Li4BrF3 (space group #190) | DFT-HSE06 | theoretical least direct gap 6.66 eV
MgCsSbF6 (space group #216) | DFT-HSE06 | theoretical least direct gap 5.92 eV | density 4.18 g/cm³
OsSi4As3P (space group #1) | DFT-HSE06 | theoretical least direct gap 2.43 eV
Ag2BrCl (space group P4/mmm) | r²SCAN+rVV10 | theoretical least direct gap 3.44 eV